Computed values

Al3Sc (space group Pm-3m), free-standing 0.61 nm thick (100) film, 3 atomic layers, both faces Al-terminated, 300 K, current along [011] by PBEsol on rescaled r2SCAN geometries (remark: not checked against measurements) -> ballistic conductance normalised to width 5.57 G₀/nm, Sharvin conductance per unit cross section GSh/A 0.706 ×10¹⁵ S/m², ballistic conductance per unit area normalised by its bulk value 1.23, bulk-normalized conductivity (CRTA, same τ as bulk) 0.854
AsTa (space group No. 109), free-standing 0.67 nm thick (112) film, Ta-terminated upper face, dissimilar lower face, 6 atomic layers, I ∥ [11̄0] at 300 K by PBEsol + non-self-consistent spin-orbit coupling on rescaled r2SCAN geometries (remark: not checked against measurements; functionals differ widely on its moments; very sensitive to the Fermi level) -> ballistic conductance normalised to width 2.36 G₀/nm, Sharvin conductance per unit cross section GSh/A 0.273 ×10¹⁵ S/m², ballistic conductance per unit area normalised by its bulk value 7.62, bulk-normalized conductivity (CRTA, same τ as bulk) 3.37
AlCo (space group No. 221), free-standing 3.99 nm thick (110) film, at 300 K, for charge transport in the [001] direction in a slab of 20 atomic planes by RPBE on rescaled PBEsol geometries (remark: not checked against measurements) -> ballistic conductance normalised to width 25.5 G₀/nm, Sharvin conductance per unit cross section GSh/A 0.487 ×10¹⁵ S/m², ballistic conductance per unit area normalised by its bulk value 1.04, bulk-normalized conductivity (CRTA, same τ as bulk) 0.854
CoSi₂ (space group No. 225), free-standing 0.75 nm thick (110) film, 4 layers of atoms, upper face decorated with ordered hydrogen adatoms (5 nm⁻²), J ∥ [11̄0], T = 300 K by DFT-r2SCAN (remark: not checked against measurements) -> ballistic conductance normalised to width 6.52 G₀/nm, Sharvin conductance per unit cross section GSh/A 0.672 ×10¹⁵ S/m², ballistic conductance per unit area normalised by its bulk value 0.841, bulk-normalized conductivity (CRTA, same τ as bulk) 0.478, ballistic conductance ratio G/G_clean (same crystallographic direction) 0.898
MoSi₂ (space group No. 139), free-standing 0.45 nm thick (110) film, at 300 K, for charge transport in the [11̄1̄] direction in a slab of 2 atomic planes by PBEsol on rescaled r2SCAN geometries (remark: not checked against measurements) -> ballistic conductance per unit width for a Fermi level shift of -0.2 eV 6.32 G₀/nm, ballistic conductance per unit width for a Fermi level shift of -0.1 eV 5.40 G₀/nm, ballistic conductance per unit width for a Fermi level shift of +0.1 eV 3.94 G₀/nm, ballistic conductance per unit width for a Fermi level shift of +0.2 eV 4.33 G₀/nm
TiSi2 (space group Fddd), free-standing 1.7 nm thick (001) film, with a the shortest axis and c the longest, 8 atomic layers, with 5.1 F atoms/nm² adsorbed in an ordered layer on the top face, 300 K, current along [1-10] by RPBE on rescaled r2SCAN geometries (remark: not checked against measurements) -> ballistic conductance per unit width for a Fermi level shift of -0.2 eV 10.8 G₀/nm, ballistic conductance per unit width for a Fermi level shift of -0.1 eV 9.84 G₀/nm, ballistic conductance per unit width for a Fermi level shift of +0.1 eV 9.51 G₀/nm, ballistic conductance per unit width for a Fermi level shift of +0.2 eV 9.93 G₀/nm
RuAl (space group Pm-3m), free-standing 1.81 nm thick (111) film, 21 atomic layers, both faces Al-terminated, 300 K, current along [1-21] by PBEsol + non-self-consistent spin-orbit coupling on rescaled r2SCAN geometries (remark: not checked against measurements) -> ballistic conductance per unit width for a Fermi level shift of -0.2 eV 19.8 G₀/nm, ballistic conductance per unit width for a Fermi level shift of -0.1 eV 19.9 G₀/nm, ballistic conductance per unit width for a Fermi level shift of +0.1 eV 17.1 G₀/nm, ballistic conductance per unit width for a Fermi level shift of +0.2 eV 15.8 G₀/nm
NiSi (space group No. 62), free-standing 1.84 nm thick (010) film, 11 layers of atoms, upper face decorated with ordered oxygen adatoms (3.5 nm⁻²), J ∥ [100], T = 300 K by RPBE on rescaled r2SCAN geometries (remark: not checked against measurements) -> ballistic conductance normalised to width 11.3 G₀/nm, Sharvin conductance per unit cross section GSh/A 0.468 ×10¹⁵ S/m², ballistic conductance per unit area normalised by its bulk value 0.734, bulk-normalized conductivity (CRTA, same τ as bulk) 0.520, ballistic conductance ratio G/G_clean (same crystallographic direction) 0.792
Ni2Si (space group Pnma), free-standing 0.18 nm thick (010) film, 1 atomic layer, 300 K, current along [100] by PBEsol on rescaled r2SCAN geometries (remark: not checked against measurements) -> ballistic conductance per unit width for a Fermi level shift of -0.2 eV 3.26 G₀/nm, ballistic conductance per unit width for a Fermi level shift of -0.1 eV 3.18 G₀/nm, ballistic conductance per unit width for a Fermi level shift of +0.1 eV 3.34 G₀/nm, ballistic conductance per unit width for a Fermi level shift of +0.2 eV 3.73 G₀/nm
NbAs (space group I41md), free-standing 1.18 nm thick (001) film, 8 atomic layers, unlike faces with the top one Nb-terminated, with 8.3 N atoms/nm² adsorbed in an ordered layer on the top face, 300 K, current along the less conductive in-plane <100> axis by DFT-r2SCAN (remark: not checked against measurements) -> ballistic conductance per unit width for a Fermi level shift of -0.2 eV 6.67 G₀/nm, ballistic conductance per unit width for a Fermi level shift of -0.1 eV 6.59 G₀/nm, ballistic conductance per unit width for a Fermi level shift of +0.1 eV 3.80 G₀/nm, ballistic conductance per unit width for a Fermi level shift of +0.2 eV 3.01 G₀/nm
Cu (space group Fm-3m), free-standing 0.51 nm thick (110) film, 4 atomic layers, 300 K, current along [001] by DFT-r2SCAN (remark: not checked against measurements) -> ballistic conductance per unit width for a Fermi level shift of -0.2 eV 7.04 G₀/nm, ballistic conductance per unit width for a Fermi level shift of -0.1 eV 7.30 G₀/nm, ballistic conductance per unit width for a Fermi level shift of +0.1 eV 7.72 G₀/nm, ballistic conductance per unit width for a Fermi level shift of +0.2 eV 7.88 G₀/nm
TiN (space group Fm-3m), free-standing 0.42 nm thick (100) film, 2 atomic layers, 300 K, current along [001] by DFT-r2SCAN (remark: not checked against measurements) -> ballistic conductance normalised to width 7.12 G₀/nm, Sharvin conductance per unit cross section GSh/A 1.30 ×10¹⁵ S/m², ballistic conductance per unit area normalised by its bulk value 1.16, bulk-normalized conductivity (CRTA, same τ as bulk) 0.963
Rh (space group No. 225), free-standing 0.66 nm thick (111) film, 3 layers of atoms, upper face decorated with ordered chlorine adatoms (8 nm⁻²), J ∥ [101̄], T = 300 K by DFT-r2SCAN (remark: not checked against measurements; the adsorbed atoms are so close that they probably repel and overlap) -> ballistic conductance normalised to width 13.3 G₀/nm, Sharvin conductance per unit cross section GSh/A 1.56 ×10¹⁵ S/m², ballistic conductance per unit area normalised by its bulk value 0.676, bulk-normalized conductivity (CRTA, same τ as bulk) 0.441, ballistic conductance ratio G/G_clean (same crystallographic direction) 0.752
Mo3Al (space group Pm-3n), free-standing 0.43 nm thick (100) film, 3 atomic layers, both faces Al/Mo-terminated, 300 K, current along the less conductive in-plane <100> axis by DFT-r2SCAN (remark: not checked against measurements; magnetic here, unlike the bulk, perhaps spuriously; functionals differ widely on its moments) -> ballistic conductance normalised to width 3.76 G₀/nm, Sharvin conductance per unit cross section GSh/A 0.673 ×10¹⁵ S/m², ballistic conductance per unit area normalised by its bulk value 1.17, bulk-normalized conductivity (CRTA, same τ as bulk) 0.933, G↑/(G↑ + G↓) in the ballistic limit (↑ = majority spin) 47 %
Os (space group P63/mmc), free-standing 0.41 nm thick (11-20) film, 3 atomic layers, 300 K, current along [0001] by DFT-r2SCAN (remark: not checked against measurements; magnetic here, unlike the bulk, perhaps spuriously; functionals differ widely on its moments; another spin state competes) -> ballistic conductance normalised to width 3.95 G₀/nm, Sharvin conductance per unit cross section GSh/A 0.745 ×10¹⁵ S/m², ballistic conductance per unit area normalised by its bulk value 0.518, bulk-normalized conductivity (CRTA, same τ as bulk) 0.258, fraction of the ballistic conductance carried by the more conductive spin channel 50 %
IrAl (space group Pm-3m), free-standing 2.96 nm thick (110) film, 14 atomic layers, 300 K, current along [001] by RPBE on rescaled r2SCAN geometries (remark: not checked against measurements) -> ballistic conductance normalised to width 16.2 G₀/nm, Sharvin conductance per unit cross section GSh/A 0.419 ×10¹⁵ S/m², ballistic conductance per unit area normalised by its bulk value 1.21, bulk-normalized conductivity (CRTA, same τ as bulk) 0.993
AlTi (space group No. 123), free-standing 0.42 nm thick (110) film, indices of the four-atom cell, 3 atomic layers, both faces Al-terminated, 300 K, current along [001] by PBEsol on rescaled r2SCAN geometries (remark: not checked against measurements) -> ballistic conductance per unit width for a Fermi level shift of -0.2 eV 4.77 G₀/nm, ballistic conductance per unit width for a Fermi level shift of -0.1 eV 3.91 G₀/nm, ballistic conductance per unit width for a Fermi level shift of +0.1 eV 3.63 G₀/nm, ballistic conductance per unit width for a Fermi level shift of +0.2 eV 3.61 G₀/nm
Mo (space group Im-3m), free-standing 0.63 nm thick (100) film, 4 atomic layers, with 10.1 N atoms/nm² adsorbed in an ordered layer on the top face, 300 K, current along [001] by RPBE on rescaled r2SCAN geometries (remark: not checked against measurements; functionals differ widely on its moments) -> ballistic conductance per unit width for a Fermi level shift of -0.2 eV 8.45 G₀/nm, ballistic conductance per unit width for a Fermi level shift of -0.1 eV 9.77 G₀/nm, ballistic conductance per unit width for a Fermi level shift of +0.1 eV 10.3 G₀/nm, ballistic conductance per unit width for a Fermi level shift of +0.2 eV 10.5 G₀/nm
CW (space group No. 187), free-standing 2.98 nm thick (0001) film, thickness 21 atomic layers, two W-terminated surfaces, T = 300 K, I ∥ [11̄00] by PBEsol + non-self-consistent spin-orbit coupling on rescaled r2SCAN geometries (remark: not checked against measurements) -> ballistic conductance per unit width for a Fermi level shift of -0.2 eV 15.6 G₀/nm, ballistic conductance per unit width for a Fermi level shift of -0.1 eV 14.6 G₀/nm, ballistic conductance per unit width for a Fermi level shift of +0.1 eV 11.5 G₀/nm, ballistic conductance per unit width for a Fermi level shift of +0.2 eV 10.7 G₀/nm
Si₂W (space group No. 139), free-standing 0.68 nm thick (110) film, 3 layers of atoms, upper face decorated with ordered hydrogen adatoms (5.6 nm⁻²), J ∥ [11̄0], T = 300 K by RPBE on rescaled r2SCAN geometries (remark: not checked against measurements) -> ballistic conductance normalised to width 3.81 G₀/nm, Sharvin conductance per unit cross section GSh/A 0.429 ×10¹⁵ S/m², ballistic conductance per unit area normalised by its bulk value 3.23, bulk-normalized conductivity (CRTA, same τ as bulk) 1.11, ballistic conductance ratio G/G_clean (same crystallographic direction) 0.521
AlPt (space group No. 198), free-standing 0.69 nm thick (110) film, atomic layers: 12, termination: Al on Al/Pt (both surfaces), as-cut outer layer spacing: 0.65 Å, temperature: 300 K, current direction: [11̄0] by PBEsol + non-self-consistent spin-orbit coupling on rescaled r2SCAN geometries (remark: not checked against measurements) -> ballistic conductance normalised to width 4.53 G₀/nm, Sharvin conductance per unit cross section GSh/A 0.510 ×10¹⁵ S/m², ballistic conductance per unit area normalised by its bulk value 2.55, bulk-normalized conductivity (CRTA, same τ as bulk) 1.93
Al₃Ti (space group No. 139), free-standing 1.07 nm thick (001) film, D022 structure, 5 atomic layers, both faces Al-terminated, 300 K, current along [010] by PBEsol on rescaled r2SCAN geometries (remark: not checked against measurements) -> ballistic conductance per unit width for a Fermi level shift of -0.2 eV 5.51 G₀/nm, ballistic conductance per unit width for a Fermi level shift of -0.1 eV 5.66 G₀/nm, ballistic conductance per unit width for a Fermi level shift of +0.1 eV 5.15 G₀/nm, ballistic conductance per unit width for a Fermi level shift of +0.2 eV 5.05 G₀/nm
NiAl (space group Pm-3m), free-standing 0.74 nm thick (111) film, 9 atomic layers, both faces Al-terminated, with 7.1 N atoms/nm² adsorbed in an ordered layer on the top face, 300 K, current along [1-21] by PBEsol on rescaled r2SCAN geometries (remark: not checked against measurements) -> ballistic conductance normalised to width 6.73 G₀/nm, Sharvin conductance per unit cross section GSh/A 0.701 ×10¹⁵ S/m², ballistic conductance per unit area normalised by its bulk value 0.668, bulk-normalized conductivity (CRTA, same τ as bulk) 0.398, ballistic conductance ratio G/G_clean (same crystallographic direction) 0.707
NZr (space group No. 225), free-standing 1.19 nm thick (111) film, thickness 9 atomic layers, two Zr-terminated surfaces, T = 300 K, I ∥ [101̄] by PBEsol on rescaled r2SCAN geometries (remark: not checked against measurements) -> ballistic conductance per unit width for a Fermi level shift of -0.2 eV 12.1 G₀/nm, ballistic conductance per unit width for a Fermi level shift of -0.1 eV 11.5 G₀/nm, ballistic conductance per unit width for a Fermi level shift of +0.1 eV 10.1 G₀/nm, ballistic conductance per unit width for a Fermi level shift of +0.2 eV 10.4 G₀/nm